Simulation summary

(10-12) Nb5Ge3C surface (space group P6_3/mcm) by DFT-r2SCAN → workfunction 3.95 eV
(10-17) Sc2PTe surface (space group R-3m) by r²SCAN+rVV10 → workfunction 3.92 eV
(10-12) AlB2-type ThNi2 surface, spin polarization neglected by DFT-r2SCAN → workfunction 3.24 eV
(11-1) Zr6Sb2N surface (space group C2/m) by DFT-r2SCAN → workfunction 3.18 eV
(110) MgPdSn surface (space group F-43m) by DFT-r2SCAN → workfunction 4.17 eV
(113) PrNiBi2 surface (space group P4/nmm), spin polarization neglected by DFT-r2SCAN → workfunction 3.82 eV
Sr3Sn5 (space group Cmcm), (101) surface by DFT-r2SCAN → workfunction 3.54 eV
(110) Ni2Ir surface (space group Immm) by DFT-r2SCAN → workfunction 5.21 eV
(001) ScZr2N2 surface (space group Immm) by DFT-r2SCAN → workfunction 2.68 eV
(11-21) LaIr3Ge2 surface (space group P6/mmm) by r²SCAN+rVV10 → workfunction 4.37 eV
(110) MoPt2-type WPt2 surface by RPBE → workfunction 5.12 eV
(10-12) VCrB4 surface (space group P6/mmm) by DFT-r2SCAN → workfunction 4.84 eV
TiNbAs (space group Pnma), (012) surface by DFT-r2SCAN → workfunction 3.75 eV
(001) ThHf4N6 surface (space group Cmcm) by DFT-r2SCAN → workfunction 2.99 eV
(211) YAg surface (space group Pm-3m) by DFT-r2SCAN → workfunction 3.14 eV
(010) TiSi2-type TiGe2 surface by r²SCAN+rVV10 → workfunction 4.67 eV
(10-11) Li3LaPd2 surface (space group P6/mmm) by DFT-r2SCAN → workfunction 2.62 eV
(111) B2 SmRh surface by DFT-r2SCAN → workfunction 3.14 eV
(111) HfIrCu surface (space group Cmcm) by DFT-r2SCAN → workfunction 4.33 eV
Sc5MgAu6 (space group Immm), (123) surface by r²SCAN+rVV10 → workfunction 3.82 eV
(041) HoGeSi surface (space group Cmcm) by DFT-r2SCAN → workfunction 4.32 eV
(010) Tb2Ir2Ga surface (space group C2/c) by DFT-r2SCAN → workfunction 3.60 eV
(110) Pu2Tl3 surface (space group I4/mmm) by DFT-r2SCAN → workfunction 3.25 eV
(100) Ta3B2 surface (space group P4/mbm) by DFT-PBEsol → workfunction 4.23 eV
(170) CaLaGe3 surface (space group Cmcm) by DFT-r2SCAN → workfunction 3.59 eV
(0001) hcp Sc surface (space group P6_3/mmc) by r²SCAN+rVV10 → workfunction 3.70 eV [measured: Sc (hcp, P63/mmc): work function 3.5 eV]
(116) HfGa2 surface (space group I4_1/amd) by DFT-r2SCAN → workfunction 4.33 eV
(210) A15 Nb3Ir surface by r²SCAN+rVV10 → workfunction 4.22 eV
(105) TiBe4 surface (space group I4/mmm) by DFT-r2SCAN → workfunction 4.06 eV
(10-11) Na2AgIn2 surface (space group R-3m) by DFT-r2SCAN → workfunction 2.56 eV
LaAl4 (space group I4/mmm), (101) surface by DFT-r2SCAN → workfunction 3.21 eV
(112) Ta2VB4 surface (space group Immm) by DFT-r2SCAN → workfunction 4.42 eV